First-principles data

bare Ru(0001), reaction Ru(chd)(CO)3 → C9H7O3Ru* + H* (by C-H scission; Ru(chd)(CO)3 = tricarbonyl(1,3-cyclohexadiene)ruthenium) at a full inhibitor layer of acetylacetone (enol) (bound by Hacac → C5H7O2* + ½ H2; 2.5 per nm²), 1.57 nm² cell by rev-vdW-DF2//r²SCAN+rVV10 (remark: not checked against measurements; the inhibitors move aside, over an unknown barrier) => transition-state energy (relative to the separated reactants) 0.80 eV, activation barrier (from the adsorbed state) 1.47 eV, shift of the transition-state energy by the inhibitor (inhibited less uninhibited surface, each at its best site) 3.21 eV, reaction energy (from the separated reactants to the adsorbed products) 0.44 eV